In3Ga2AlP6 (Pm), at 6 GPa by PBEsol => hole mass (harmonic mean over directions) 0.350 m_e